Computed values

Task: estimate the DD-PBE0 on HSE06 geometries result for a molybdenum-for-titanium substitution in tetragonal SrTiO3 (charge 0, spin 1, about C4h symmetry, nucleus: Mo with 6 O at 1.96 to 2.02 Å, part of the defect and with the most spin) (remark: not checked against measurements; some of the distortion may be the host's own).
Answer: ⁹⁵Mo quadrupolar coupling constant CQ 2.89 MHz

Task: estimate the PBEsol on HSE06 geometries result for a molybdenum-for-aluminum substitution in w-AlN (charge -1, spin 2, about C1 symmetry, nucleus: Mo with 4 N at 2.11 to 2.18 Å, part of the defect and with the most spin) (remark: not checked against measurements).
Answer: ⁹⁵Mo quadrupolar coupling constant CQ -10.9 MHz